Calculated properties

aqueous cleavage of the Si-N bond of Si(OSi(OH)3)(OH)2-NHSiH3 (a cluster model of nitride with silica on it) by HF with H3O⁺, reactants plus 3 explicit H2O, preformed etchant complex conc. 1 M, associative mechanism by ωB97M-V/SMD//B3LYP-D4 (remark: this method missed its lab check) → Gibbs energy of the reactant complex relative to the separated reactants (25 °C) 18.7 kJ/mol, Gibbs energy of the first transition state relative to the separated reactants (Si-F forms, 25 °C) 26.6 kJ/mol, Gibbs energy of the intermediate relative to the separated reactants (adduct, 25 °C) -20.2 kJ/mol, Gibbs energy of the second transition state relative to the separated reactants (Si-N breaks, 25 °C) -5.6 kJ/mol, Gibbs energy of the product complex relative to the separated reactants (25 °C) -72.8 kJ/mol
the aqueous cleavage of the Ga-O bond of Ga(OH)2(H2O)-OGa(OH)2(H2O) (a cluster model of Ga2O3) by H2O2 (keeping its O-O bond), 3 further explicit waters, etchant at 1 mol/L, a path on which the metal first binds the new group by ωB97M-V/C-PCM//B3LYP-D4 (remark: this method missed its lab check; includes the metal's uptake of water; the metal may hold too few waters; forms with a further bridge, which can be much lower, were left out) → Gibbs energy of the reactant complex relative to the separated reactants (25 °C) -9.4 kJ/mol, Gibbs energy of the first intermediate relative to the separated reactants (with the bond whole and a new group other than water on the metal, 25 °C) 15.3 kJ/mol, Gibbs energy of the second intermediate relative to the separated reactants (with the bond whole and a new group other than water on the metal, 25 °C) -9.4 kJ/mol, Gibbs energy of the third transition state relative to the separated reactants (Ga-O breaks, 25 °C) 22.3 kJ/mol, Gibbs energy of the product complex relative to the separated reactants (25 °C) 13.5 kJ/mol
the aqueous cleavage of the Ge-N bond of Ge(OH)3-NHGeH3 (a cluster model of germanium oxynitride) by OH⁻, 3 further explicit waters, etchant at 1 mol/L, associative path by LC-ωPBE-D3(BJ)/SMD//B3LYP-D4 (remark: this method missed its lab check) → Gibbs energy of the reactant complex relative to the separated reactants (25 °C) 10.6 kJ/mol, Gibbs energy of the first transition state relative to the separated reactants (Ge-O forms and H transfer, 25 °C) 38.6 kJ/mol, Gibbs energy of the first intermediate relative to the separated reactants (adduct, 25 °C) 5.4 kJ/mol, Gibbs energy of the second transition state relative to the separated reactants (H transfer, 25 °C) 29.7 kJ/mol, Gibbs energy of the second intermediate relative to the separated reactants (adduct, 25 °C) 14.9 kJ/mol, Gibbs energy of the third transition state relative to the separated reactants (H transfer, 25 °C) 19.1 kJ/mol
aqueous cleavage of the B-O bond of [B(OH)F2-OSiH3]⁻ (a cluster model of borosilicate glass) by F⁻, 3 additional explicit water molecules, 1 M etchant, dissociative pathway by ωB97M-V/C-PCM//B3LYP-D4 (remark: this method missed its lab check; continuum solvation is poor at so high a charge) → Gibbs energy of the reactant complex relative to the separated reactants (25 °C) 37.7 kJ/mol, Gibbs energy of the intermediate relative to the separated reactants (with the bond broken and nothing in its place, 25 °C) 132.6 kJ/mol, Gibbs energy of the product complex relative to the separated reactants (25 °C) 39.3 kJ/mol
Si-N bond scission by aqueous H2SO4 in Si(NHSiH3)2(OH)-NHSiH3 (a model cluster for Si3N4), reactants plus 3 explicit H2O, preformed etchant complex conc. 1 M, associative mechanism by ωB97M-V/SMD//B3LYP-D4 (remark: this method missed its lab check) → Gibbs energy of the reactant complex relative to the separated reactants (25 °C) 2.9 kJ/mol, Gibbs energy of the first transition state relative to the separated reactants (Si-O forms, 25 °C) 19.1 kJ/mol, Gibbs energy of the first intermediate relative to the separated reactants (adduct, 25 °C) 12.9 kJ/mol, Gibbs energy of the second intermediate relative to the separated reactants (adduct, 25 °C) 12.2 kJ/mol, Gibbs energy of the second transition state relative to the separated reactants (H transfer, 25 °C) 13.4 kJ/mol, Gibbs energy of the third intermediate relative to the separated reactants (adduct, 25 °C) -10.8 kJ/mol
the aqueous cleavage of the B-F bond of [B(OH)3-F]⁻ by water (helped by HF), 3 further explicit waters, etchant at 1 mol/L, dissociative path by LC-ωPBE-D3(BJ)/SMD//B3LYP-D4 (remark: this method missed its lab check) → Gibbs energy of the reactant complex relative to the separated reactants (25 °C) 11.5 kJ/mol, Gibbs energy of the first transition state relative to the separated reactants (B-F breaks and H transfer, 25 °C) 41.4 kJ/mol, Gibbs energy of the first intermediate relative to the separated reactants (with the bond broken and nothing in its place, 25 °C) 5.3 kJ/mol, Gibbs energy of the second transition state relative to the separated reactants (2 H transfers, 25 °C) 31.2 kJ/mol, Gibbs energy of the second intermediate relative to the separated reactants (with the bond broken and nothing in its place, 25 °C) 3.7 kJ/mol, Gibbs energy of the third transition state relative to the separated reactants (B-O forms, 25 °C) 37.5 kJ/mol
Ge–Ge bond-breaking reaction of NH4⁺/HF2⁻ with Ge(GeH3)(OH)2-GeH3, a cluster model for germanium, in water, extra explicit H2O: 3, etchant: 1 mol/L, preassociated, pathway: direct, no adduct by LC-ωPBE-D3(BJ)/SMD//B3LYP-D4 (remark: this method missed its lab check) → Gibbs energy of the reactant complex relative to the separated reactants (25 °C) 16.4 kJ/mol, Gibbs energy of the first transition state relative to the separated reactants (Ge-F forms and Ge-Ge breaks, 25 °C) 144.9 kJ/mol, Gibbs energy of the intermediate relative to the separated reactants (with the bond broken and a new group on the center, 25 °C) 133.5 kJ/mol, Gibbs energy of the second transition state relative to the separated reactants (H transfer, 25 °C) 129.2 kJ/mol, Gibbs energy of the product complex relative to the separated reactants (25 °C) 13.3 kJ/mol
breaking of the Si-N bond in a cluster model of SiCN, Si(NH2)3-NHCH3, on reaction with HF in the aqueous phase, 3 additional explicit water molecules, 1 M etchant, associative mechanism by r2SCAN-D4/SMD//B3LYP-D4 (remark: this method missed its lab check) → Gibbs energy of the reactant complex relative to the separated reactants (25 °C) -19.4 kJ/mol, Gibbs energy of the first transition state relative to the separated reactants (Si-F forms, 25 °C) -1.0 kJ/mol, Gibbs energy of the intermediate relative to the separated reactants (adduct, 25 °C) -59.2 kJ/mol, Gibbs energy of the second transition state relative to the separated reactants (Si-N breaks, 25 °C) -34.4 kJ/mol, Gibbs energy of the product complex relative to the separated reactants (25 °C) -107.0 kJ/mol